DFT results

crystal, symmetry, case, method, remark, result
amorphous In-Ga-Zn oxide (In:Ga:Zn = 3:2:1), -, "In atom (bonded to 6 O; 3.08 Å from the defect) at interstitial H (charge -1; as H on metal; nearest metals In at 1.9 Å, In at 2.2 Å, In at 2.7 Å, In at 2.8 Å and Ga at 2.9 Å)", LAK on r²SCAN geometries, "such values missed their lab check, which had only other elements; a learned potential made the glass; usually not the lowest form at this charge", C_Q(¹¹⁵In) 168 MHz
the reaction Al(CH3)3* → Al(CH3)2* + CH3* on Al/Sc-terminated Al3Sc(111) precovered with 3.0 (Cp) per nm², -, 2.03 nm² cell, r²SCAN+rVV10//rev-vdW-DF2, the same calculation in rev-vdW-DF2 missed its lab check on clean surfaces' barriers; the surface itself rearranges; may include a further rebuilding of the surface; it binds differently on the clean surface; the clean surface's cell may differ in width, difference in gas-referenced transition-state energy between the covered and clean surfaces (covered − clean) 1.02 eV
β-phase Si3N4(0001) with surface group densities of 6.0 nm⁻² (NH2) and 6.0 nm⁻² (NH), -, "reaction N-H* + Co(iPr-amd)2 → N-Co(iPr-amd)* + HiPr-amd (first ligand exchange; iPr-amd = N,N'-diisopropylacetamidinato), 1.50 nm² cell", transition-state theory on HSE06-D3(BJ)//r²SCAN+rVV10, r2SCAN+rVV10 missed its lab check on barriers; a higher saddle may lie on the way; the products lie above the transition state, log10 of the rate constant in s⁻¹ from the adsorbed state at 100 °C 5.8; log10 of the rate constant in s⁻¹ from the adsorbed state at 200 °C 7.1; log10 of the rate constant in s⁻¹ from the adsorbed state at 300 °C 8.0; log10 of the rate constant in s⁻¹ from the adsorbed state at 400 °C 8.6
dimolybdenum carbide (Mo2C), "Pbcn, #60", "point defect S_i, another low site, S takes a site of C and pushes that atom out, S next to 6 Mo, host C displaced off the lattice sites, 0.06 Å from the nearest ideal C site", DFT-r2SCAN, -, S Bader charge -1.21 e; S Bader volume 13.8 Å³
zinc-blende ZnS, F-43m, "S on Zn's site, charge +2, Cs symmetry, local vibrational mode: the highest of 3 found about its light atoms, mainly a stretch of S-S", DFT-r2SCAN, "the structure may be metastable in r2SCAN; the ground state's spin is unsure; the defect has a further local mode, which wasn't calculated", isotopic shift of the harmonic frequency on replacing the defect's ³²S with ³⁴S -7.7 1/cm; isotope shift of the harmonic wavenumber (³⁴S in place of ³²S at an S 1.98 Å from the defect's S) -7.8 cm-1
"hydroxylated α-cristobalite SiO2(101) (single silanols, 4.9 OH/nm²)", -, "band of the Si-O stretch of OH bonded to Si (mixed with the motion of the slab's own bonds; the higher in wavenumber of 2 such; one mode per cell) at the reacting site after the step O-H* + SiH3(NiPr2) → O-SiH3* + HNiPr2, 1.6 nm² cell", rev-vdW-DF2, not checked against measurements; another conformer than in r2SCAN+rVV10; the product may have lower forms, absolute IR intensity A per cell (E-field perpendicular to the surface) 46 km/mol
clean TiN(100), -, "C atom (in C4H10N; bonded to N and 3 C) of the adsorbed product of the step SiH2(NHtBu)2 → SiH2(NHtBu)* + NHtBu*, coverage 0.86 per nm²", r²SCAN ΔSCF on r²SCAN+rVV10 geometries, "its lab check passed, but had no case like this; the program warned about the relaxation's electronic state; the product may have lower forms; the hole is probably overscreened in this small cell", BE(C 1s) relative to the Fermi edge with single-line experimental calibration 286.99 eV
amorphous Ga-Zn mixed oxide with a molar Ga-to-Zn ratio of 2:1, -, "96 O atoms, defect-free, quenched sample 5", DFT-r2SCAN, such values missed their lab check; a learned potential made the glass, mean absolute ¹⁷O quadrupolar coupling constant C_Q over all sites 4.62 MHz; average absolute nuclear quadrupole coupling constant (C_Q) of ¹⁷O for the 76 sites with 3-fold metal coordination 5.06 MHz; average absolute nuclear quadrupole coupling constant (C_Q) of ¹⁷O for the 20 sites with 4-fold metal coordination 2.94 MHz
Al7BN8, "Cm, #8", "point defect Co_i, an ordered alloy", r²SCAN with HSE06 band edges, a lower state may be missing; a further charge may be stable, "maximum stable charge state, q_max 3 e; lowest thermodynamically stable charge state -1 e"
single Mg adatom at an A step (with a square microfacet) of Hf(0001), -, -, transition-state theory on r²SCAN+rVV10 with PBEsol's prefactor, this method missed its lab check on barriers; the program warned about an electronic state; the slab's magnetism may be an artefact, Γ_hop per path on the terrace at 25 °C 5.4e+09 s⁻¹; Γ_hop per path on the terrace at 100 °C 1.9e+10 s⁻¹; Γ_hop per path on the terrace at 250 °C 7.8e+10 s⁻¹
a-Al2O3/a-SiO2 stack, -, O atom (bonded to 3 Al at 1.71 to 1.87 Å; 1.8 Å from the defect's centre; 1.5 Å into the amorphous Al2O3 from the interface) at an O vacancy with added 2 H (charge 0; 2.2 Å into the amorphous Al2O3 from the interface) in a stack, r²SCAN ΔSCF on HSE06 geometries, atoms' shifts narrowly missed their lab check; one small model of the interface, oxygen 1s binding energy minus its average over the interior of the amorphous Al2O3 lacking the defect -0.21 eV
amorphous Ga-Zn mixed oxide with a molar Ga-to-Zn ratio of 5:1, -, "O atom (neighbours Ga at 1.82 Å (which has 4 O), Ga at 1.86 Å (3 O), Zn at 1.95 Å (3 O); 2.93 Å from the defect) at an O vacancy (charge 0; the missing O was bonded to 3 Ga; nearest metals Ga at 1.4 Å, Ga at 1.6 Å, Ga at 2.6 Å, Ga at 3.3 Å and Ga at 3.3 Å)", HSE06 on r²SCAN geometries, such values missed their lab check; a learned potential made the glass; includes a lasting rearrangement of the glass, oxygen-17 quadrupolar coupling C_Q 5.96 MHz; asymmetry ηQ of the quadrupole coupling tensor 0.38
"Si(100)-(2×1), with one H on each dimer atom, after 6.8 exchanges per nm² of H for Cl", -, "one impact of a neutral 25 eV Ar atom, incident along the normal, on a line that passes 1.95 Å from Cl 1.9 Å above the top and 1.23 Å from Si 2.5 Å below the top, slab at 0 K, depths below the host's highest atom, negative above it", r²SCAN molecular dynamics, "one trajectory, not a mean", projectile–nearest-atom separation at 670.3 fs 3.98 angstrom
the transition state of the gas-phase protolysis SiH(CH3)(NH2)2 + NH3 → SiH(NH2)3 + CH4, -, singlet path, ωB97X-D3(BJ), -, H-C distance (forming bond) 1.53 angstrom; H–C Mayer bond order (forming bond) 0.39
zero-bias junction of FE Hf0.5Zr0.5O2(001) (Pca2_1) with Ti-terminated TiN(111) on both sides, -, "8 cation planes thick, ordered alloy, rock-salt TiN strained to fit the film, abrupt single-domain model, polarization counted from cubic fluorite, with Mo in place of the metal of the electrode's first plane at its top interface, at the top electrode", LDA on r²SCAN+rVV10 geometries, the same calculation in r2SCAN+rVV10 missed its lab check; includes any change in the interface's bonding, change in electron barrier height on polarisation reversal (pointing away from the electrode minus towards it) -0.55 eV
Si3Ge (P-4m2) containing 1.5×10²¹ Tl atoms/cm³ in place of 4.17% of the Si atoms, -, "ordered alloy, periodic array of neutral dopants, site beside 2 Si and 2 Ge, at the undoped r2SCAN lattice, site symmetry mm2, no spin-orbit coupling", LAK on r²SCAN geometries, "not checked against measurements; another form is close in energy, and other methods may prefer it", free holes per dopant 1